DFT results

HgAg2Pd4Ta2 (space group Cm) | DFT-r2SCAN (remark: doubtful: it includes the strain energy of another functional's geometry) | energy of mixing ΔE_mix (reference states: Ta2Pd4Hg3 and Ta2Pd4Ag3, both in space group C2/m) -19.60 meV atom⁻¹